Simulation summary

tetragonal SrLaRh2N2 in P-4m2, neutral Sr vacancy (VSr), 24-atom cell, from the pure elements
functional: HSE06 hybrid DFT
remark: doubtful: it includes the strain energy of another functional's geometry
defect formation energy: 3.99 eV

monoclinic La2Pd4P3 in C2, neutral P vacancy (VP) (6-fold site), 36-atom cell, from the pure elements
functional: DFT (PBEsol)
defect formation energy: 3.14 eV

tetragonal Mg5ZnO6 in P4/mmm, neutral Zn antisite on the Mg site (ZnMg) (site 3 of 3), 48-atom cell, from the pure elements
functional: r2SCAN+D3(BJ)
defect formation energy: 2.97 eV

rhombohedral Y5Sc3As8 in R-3m, neutral Y vacancy (VY) (site 2 of 3), 32-atom cell, from the pure elements
functional: HSE06 hybrid DFT
remark: doubtful: it includes the strain energy of another functional's geometry
defect formation energy: 7.24 eV

monoclinic RbK3Au2P2 in Pm, neutral Rb antisite on the Au site (RbAu), 32-atom cell, from the pure elements
functional: r2SCAN meta-GGA
defect formation energy: 2.17 eV

Cd5Hg3Se6Te2 in P1, neutral Hg vacancy (next to 4 Se), 32-atom cell, from the pure elements
functional: HSE06 hybrid DFT
remark: doubtful: it includes the strain energy of another functional's geometry
defect formation energy: 3.07 eV

hexagonal Sc3Cu2Zn3 in P-62m, neutral Zn vacancy (VZn), 24-atom cell, from the pure elements
functional: MACE-MPA-0 (machine-learned potential)
defect formation energy: 1.46 eV

tetragonal Ti3MnPd4 in P4/mmm, neutral Ti vacancy (VTi) (14-fold site), 32-atom cell, from the pure elements
functional: SevenNet-0 (machine-learned potential)
defect formation energy: 2.84 eV

hexagonal Nb4B2SnP in P-6m2, neutral interstitial Sn (Sn_i), 32-atom cell, from the pure elements
functional: SevenNet-0 (machine-learned potential)
defect formation energy: 4.85 eV

tetragonal LaCoIrGe2 in I-4m2, neutral interstitial Ge (Ge_i), 25-atom cell, from the pure elements
functional: r2SCAN+rVV10
defect formation energy: 3.20 eV

monoclinic Mg3Cd3S5Se in Pm, neutral Cd vacancy (VCd) (next to 3 S and 1 Se), 24-atom cell, from the pure elements
functional: PET-OMat-S (machine-learned potential)
defect formation energy: 3.77 eV

orthorhombic Sc5Ge2Te2 in Cmce, neutral Sc antisite on the Ge site (ScGe), 36-atom cell, from the pure elements
functional: DFT (PBEsol)
defect formation energy: 3.69 eV